First-principles data

When rhombohedral lanthanum yttrium aluminum oxide (LaYAl2O6) in R32, rhombohedral is calculated with PBEsol, the lattice constant a is 5.321 Å and the lattice constant c is 12.88 Å. When a neutral Al vacancy (site 1 of 4) in Al4As3Sb in P3m1 (32-atom cell, from the pure elements) is calculated with MACE-MPA-0+D3(BJ) (machine-learned potential), the formation energy is 3.56 eV. When a (11-20) slab of rhombohedral cadmium indium aluminum oxide (CdInAlO4) in R3m, rhombohedral (film thickness 5.0 Å) is calculated with PBE, the ionization potential is 5.59 eV. We ran PBE on the (0001) surface of Ti3Se4 in P63/m (7.1 Å film) and found that its mean distance to the nearest neighbour is 2.477 Å, its distance between the film's outermost nuclei is 6.247 Å and its shortest distance between two atoms is 2.440 Å.